Within SevenNet-0 (machine-learned potential), rhombohedral Al₇Mo₆ (space group R3̄m) (under uniaxial strain of -0.8% in the [112̄0] direction) is found to have an energy relative to the unstrained cell of -0.086 meV/atom and a uniaxial stress, positive in tension of -0.692 GPa.